Calculated properties

Mo substituting for Rh at the Σ5 (310)[001] symmetric tilt grain boundary in RhAl with the CsCl structure, replacing Rh at the most compressed boundary site, coverage of one solute atom per 0.84 nm² | r2SCAN (remark: not checked against measurements) | ΔE$_{seg}$ from a substitutional site in bulk RhAl (negative = attractive): 0.35 eV